Compound, System, Functional, Remark, "Reaction energy (from the free gas and the empty glass, negative if favourable) [eV]"
non-crystalline SrTiO3, "reaction Ti-O + HCl → Ti-Cl + H-O of one molecule with one Ti-O bond, one site chosen for a low-lying TS, bond length 1.79 Å, attacked Ti neighbors: 5 O, leaving O neighbors: 2 Ti + 1 Sr, angles to the bond: 106°, 157°", r2SCAN+rVV10, this method missed its lab check on reaction energies; a learned potential made the glass; other bonds change too; the search is unsure in glasses with a metal; the molecule falls apart with no barrier; the attacked bond doesn't fully break, -0.93